Calculated properties

When hole carriers in BaTiF6 (barium hexafluorotitanate) (space group R-3m) is calculated with HSE06 + spin-orbit coupling, the S at carrier concentration 1e+18 cm⁻³ and T = 300 K is 664 μV/K, the S at carrier concentration 1e+19 cm⁻³ and T = 300 K is 466 μV/K, the S at carrier concentration 1e+20 cm⁻³ and T = 300 K is 272 μV/K and the S at carrier concentration 1e+21 cm⁻³ and T = 300 K is 105 μV/K.

When gallium aluminum selenide (GaAlSe3) (space group Cc) is calculated with r²SCAN and r²SCAN+rVV10 (remark: signs depend on the cell's orientation), the electronic EO coefficient r33^el is 5.34 pm/V, the electronic EO coefficient r11^el is -3.21 pm/V, the electronic EO coefficient r23^el is -1.76 pm/V, the electronic EO coefficient r21^el is 2.42 pm/V, the electronic EO coefficient r62^el is 2.38 pm/V and the electronic EO coefficient r42^el is -1.66 pm/V.

We ran r2SCAN meta-GGA on lutetium yttrium oxide (Lu15YO24) (space group C2) (remark: signs depend on the cell's orientation) and found that its d34 coefficient is 0.0 pC/N and its d36 coefficient is -0.1 pC/N.

We ran r²SCAN + spin-orbit coupling on electrons in CuGa(SO4)2 (space group C2/m) and found that its S at carrier concentration 1e+18 cm⁻³ and T = 600 K is -509 μV/K, its S at carrier concentration 1e+19 cm⁻³ and T = 600 K is -313 μV/K and its S at carrier concentration 1e+20 cm⁻³ and T = 600 K is -135 μV/K.

When Ba7Nb(BO3)6 (space group R-3) is calculated with r2SCAN meta-GGA, the total magnetic moment per atom is 0.03 μB per atom.

When iron gold oxide (FeAu3O6) (space group C2/m) (at a temperature of 300 K) is calculated with r²SCAN+U, the κ_ph is 17 W/(m K), the phonon thermal conductivity of the isotopically pure crystal is 17 W/(m K), the lattice contribution to the thermal conductivity with 100 nm grains is 10 W/(m K), the phonon thermal diffusivity is 7.1 mm²/s, the C_V is 2.43 MJ/(m³ K) and the heat-capacity-weighted relative anharmonic linewidth (% of phonon frequency) is 1.0.

When SrTiTeO6 (space group P-31c) is calculated with r2SCAN meta-GGA, the average vibrational frequency of the strontium atoms is 124 cm⁻¹, the average vibrational frequency of the titanium atoms is 314 cm⁻¹, the average vibrational frequency of the tellurium atoms is 248 cm⁻¹ and the average vibrational frequency of the oxygen atoms is 455 cm⁻¹.

We ran r²SCAN+rVV10 on Bi8Se9 (space group R-3m) (at 300 K) (remark: metallic, and in good metals electrons carry most of the heat; the lattice part leaves out scattering by electrons, so may be too high) and found that its κ_ph is 1.6 W/(m K), its phonon thermal conductivity of the isotopically pure crystal is 1.6 W/(m K), its lattice contribution to the thermal conductivity with 100 nm grains is 1.4 W/(m K), its phonon thermal diffusivity is 1.2 mm²/s, its C_V is 1.36 MJ/(m³ K) and its heat-capacity-weighted relative anharmonic linewidth (% of phonon frequency) is 3.6.

We ran r²SCAN+rVV10 on La3MnGaSe7 (space group P63) (at 300 K) and found that its lattice thermal conductivity along the a axis within a single 100 nm grain is 0.74 W/(m K), its intragranular κ_lat along the b axis (grain size 100 nm) is 0.74 W/(m K) and its grain-interior phonon thermal conductivity parallel to c at 100 nm grain size is 1.2 W/(m K).

We ran r²SCAN+rVV10 on ThP2S6 (space group P42/m) (at 600 K) and found that its size of cubic forces relative to harmonic forces in per cent for classical thermal motion is 22, its Γ_4ph as a percentage of Γ_total for heat-carrying phonons is 25 and its 100 × κ_C/(κ_P + κ_C) is 15.

When barium magnesium antimonide (BaMg2Sb2) (space group P-3m1) (at a temperature of 300 K) is calculated with r²SCAN+rVV10, the median mean free path of heat-carrying phonons is 49 nm, the median speed of heat-carrying phonons is 1.8 km/s and the median phonon lifetime (heat-carrying modes) is 26 ps.

When CaYMo2O8 (space group I-4) is calculated with r²SCAN+U and HSE06 (remark: signs depend on the cell's orientation), the d14 coefficient is -7.8 pC/N, the d15 coefficient is 0.7 pC/N, the d31 coefficient is -14.6 pC/N and the d36 coefficient is 41.0 pC/N.

When lanthanum scandium titanium oxide (La2ScTiO6) (space group P21/c) is calculated with r²SCAN+U and HSE06, the ε_∞ is 4.64, the ε_ion is 21.6, the refractive index is 2.15, the birefringence is 0.020, the optical reflectivity at photon energies below E_g is 0.134 and the electronic polarizability is 17.0 Å³ per formula unit.

When Zn2As2O7 (space group C2/c) is calculated with r2SCAN meta-GGA (remark: without LO-TO splitting), the highest Γ-point phonon frequency is 954 cm⁻¹.

When WTe2 (tungsten telluride) (space group R3m) is calculated with r²SCAN+rVV10 and r²SCAN (remark: signs depend on the cell's orientation), the d15 coefficient is 1.3 pC/N, the d22 coefficient is -3.8 pC/N, the d31 coefficient is -0.2 pC/N and the d33 coefficient is 2.7 pC/N.

We ran r²SCAN + spin-orbit coupling on Ag3VO4 (space group I-42m) (remark: The undoped crystal's own electrons and holes change the coefficient by 10 μV/K or more up to 10¹⁸ per cm³ at 600 K and up to 10¹⁹ at 900 K, and the second set's often at heavier doping and lower temperature too. Those values, of which some even have their sign reversed, hang on the gap, and on giving electrons and holes the same relaxation time. r2SCAN usually makes a gap too narrow. HSE06 gives these bands a gap of 1.98 eV) and found that its Seebeck coefficient S_a of the undoped material at 600 K is -342 μV/K, its Seebeck coefficient S_a of the undoped material at 900 K is -289 μV/K, its intrinsic Seebeck coefficient along the c axis at 600 K is -566 μV/K and its intrinsic Seebeck coefficient along the c axis at 900 K is -439 μV/K.

When Ca2P2O7 (calcium diphosphate) (space group C2/m) is calculated with r2SCAN meta-GGA, the ε_∞ is 2.64, the ε_ion is 4.55, the refractive index is 1.62, the birefringence is 0.029, the optical reflectivity at photon energies below E_g is 0.057 and the electronic polarizability is 12.1 Å³ per formula unit. As measured, Ca2P2O7 (phase not stated) has a refractive index of 1.585 (at 589 nm).

When CaPd(BO3)2 (space group R-3) (at 600 K) is calculated with r2SCAN meta-GGA, the frequency at 50% cumulative lattice thermal conductivity for 100 nm grains is 109 cm⁻¹ and the frequency at 90% cumulative lattice thermal conductivity for 100 nm grains is 240 cm⁻¹.

We ran r2SCAN meta-GGA on K3SiF7 (space group P4/mbm) and found that its frequency of the highest polar LO mode is 800 cm⁻¹.

When sodium barium tantalum oxide (NaBa3TaO6) (space group R-3c) is calculated with r2SCAN meta-GGA, the band center of the strongest IR absorption is 281 cm⁻¹, the highest infrared intensity among the vibrational modes is 2615 km/mol, the sum of IR intensities is 9570 km/mol and the frequency of the highest polar LO mode is 602 cm⁻¹.

When CaScF5 (space group Immm) is calculated with r2SCAN meta-GGA, the electron polaron coupling constant α is 22.7, the Fröhlich electron-phonon coupling parameter for holes is 19.5 and the average LO phonon energy is 39 meV.

When barium zinc ruthenium oxide (Ba3ZnRu2O9) (space group P63/mmc) (at a temperature of 300 K) is calculated with r2SCAN meta-GGA, the κ_ph is 3.0 W/(m K), the phonon thermal conductivity of the isotopically pure crystal is 3.0 W/(m K), the lattice contribution to the thermal conductivity with 100 nm grains is 2.4 W/(m K), the phonon thermal diffusivity is 1.2 mm²/s, the C_V is 2.49 MJ/(m³ K) and the heat-capacity-weighted relative anharmonic linewidth (% of phonon frequency) is 2.3.

When ZnAl2SiO6 (space group C2/c) (at 300 K) is calculated with r2SCAN meta-GGA, the lattice thermal conductivity along the a axis within a single 100 nm grain is 5.7 W/(m K), the intragranular κ_lat along the b axis (grain size 100 nm) is 2.3 W/(m K) and the grain-interior phonon thermal conductivity parallel to c at 100 nm grain size is 4.0 W/(m K).

We ran r²SCAN+U on zinc scandium vanadium oxide (ZnScVO4) (space group C2/m) (remark: has imaginary modes; without LO-TO splitting) and found that its highest Γ-point phonon frequency is 653 cm⁻¹.